Calculated properties

rVV10 gives Sn$_{2}$SSe (space group No. 31) a lowest optical phonon frequency at Γ (imaginary shown as negative) of 31.93 cm⁻¹.